First-principles data

Compound, Space group, Case, Functional, Remark, Result
HfC (hafnium carbide), "Fm-3m, no. 225", interstitial antimony diffusion, r2SCAN, -, Bader charge on Sb at the saddle point 0.65 e; magnetic moment of Sb at the transition state 0 Bohr magnetons; V_rel (saddle point) 32.2 Å3; nearest antimony-carbon distance at the transition state 1.99 Å; nearest antimony-hafnium distance at the transition state 2.37 Å
interstitial H in amorphous SnO2, -, "charge -1, with H bonded to Sn at 1.69 Å, and 2.20 Å from the nearest O", r2SCAN, a learned potential made the glass; this method's wavenumbers just missed their lab check, highest harmonic vibrational frequency of H 1968 1/cm; Bader net charge on hydrogen -0.25 e